Computed values

ωB97M-V//ωB97X-D3(BJ) run on gas-phase dissociative ionization e⁻ + Zr(OiPr)4 → Zr(OiPr)3⁺ + OiPr + 2 e⁻ (remark: not checked against measurements) finished: minimum energy thermochemically required for the reaction at 0 K = 10.56 eV
PBE0-D3(BJ)//ωB97X-D3(BJ) run on the gas-phase dissociative electron attachment e⁻ + LaMe2 → LaMe + CH3⁻ (remark: not checked against measurements) finished: minimum energy thermochemically required for the reaction at 0 K = 2.62 eV
B2GP-PLYP-D3(BJ)//ωB97X-D3(BJ) run on F⁻ production by DEA to gas-phase SiHF2 with SiHF as the neutral fragment (remark: not checked against measurements) finished: minimum energy thermochemically required for the reaction at 0 K = 1.89 eV
B2GP-PLYP-D3(BJ)//ωB97X-D3(BJ) run on ionizing electron–FeF2(CO)2 collision producing FeF2(CO) + CO⁺ + 2e in the gas phase (remark: not checked against measurements) finished: minimum energy thermochemically required for the reaction at 0 K = 14.48 eV
ωB97M-V//ωB97X-D3(BJ) run on gas-phase dissociative ionization e⁻ + triazole → C2H2N3 (SMILES C1=NC=N[N]1) + H⁺ + 2 e⁻, parent molecule: 1,2,4-triazole finished: minimum energy thermochemically required for the reaction at 0 K = 18.09 eV
B2GP-PLYP-D3(BJ)//ωB97X-D3(BJ) run on gas-phase dissociative electron attachment e⁻ + InH2Ph → InHPh + H⁻ (remark: not checked against measurements) finished: minimum energy thermochemically required for the reaction at 0 K = 2.45 eV
CCSD(T)//ωB97X-D3(BJ) run on the gas-phase dissociative ionization e⁻ + CoH2Cl → CoH2 + Cl⁺ + 2 e⁻ (remark: not checked against measurements; a large triples correction; a ground state's spin is unsure; a species has a lower, rearranged form) finished: minimum energy thermochemically required for the reaction at 0 K = 15.51 eV
PBE0-D3(BJ)//ωB97X-D3(BJ) run on the gas-phase dissociative electron attachment e⁻ + PtCl2 → PtCl + Cl⁻ (remark: not checked against measurements) finished: minimum energy thermochemically required for the reaction at 0 K = 0.13 eV
r2SCAN-D4//ωB97X-D3(BJ) run on Br⁻ production by DEA to gas-phase SeOBr with SeO as the neutral fragment (remark: not checked against measurements) finished: minimum energy thermochemically required for the reaction at 0 K = -1.37 eV
B2GP-PLYP-D3(BJ)//ωB97X-D3(BJ) run on gas-phase dissociative ionization e⁻ + SnEt2 → SnEt⁺ + C2H5 + 2 e⁻ (remark: not checked against measurements) finished: minimum energy thermochemically required for the reaction at 0 K = 8.78 eV
CCSD(T)//ωB97X-D3(BJ) run on F⁻ + AsCl2⁺ ion-pair channel of gas-phase AsFCl2 under electron impact (remark: not checked against measurements) finished: minimum energy thermochemically required for the reaction at 0 K = 9.82 eV
r2SCAN-D4//ωB97X-D3(BJ) run on gas-phase dissociative electron attachment e⁻ + TaMe5 → TaMe4 + CH3⁻ (remark: not checked against measurements; a structure keeps a stray imaginary mode) finished: minimum energy thermochemically required for the reaction at 0 K = 2.38 eV